## pyrite-type GeN$_{2}$ (space group Pa$\bar{3}$), +1.5% (001) biaxial strain, out-of-plane dimension fixed
DFT (r2SCAN) results
lowest optical phonon at the zone centre (negative if imaginary): 216.9 cm⁻¹
mean electronic relative permittivity: 6.997
long-wavelength refractive index (mean over directions): 2.645